| Formula | Space group | Method | Volume per atom [A^3/atom] |
|---|---|---|---|
| In4GaAs5 | Cm | GGA-PBEsol | 27.0 |